At the Quantum ESPRESSO (PBE, charged gate) level, H|Si1Ge1|H at −1.5% strain with 24.5×10¹² holes per cm² shows a Stark shift of the gap of -66 meV.
According to r²SCAN, Br|Ge4Si2|Br with 20×10¹² electrons per cm² has a Stark shift of the gap of 215 meV and a capacitance-equivalent thickness of 1.69 nm.
At the DFT code (LDA, rigid bands) level, H|Ge3|H at −1% strain with 6×10¹² electrons per cm² shows a Stark shift of the gap of -14 meV, a gate voltage of 1.15 V and a capacitance-equivalent thickness of 2.22 nm.
According to r²SCAN, H|Si2|H with 15×10¹² holes per cm² has a Stark shift of the gap of -6 meV, a gate voltage of -1.63 V and a capacitance-equivalent thickness of 1.71 nm.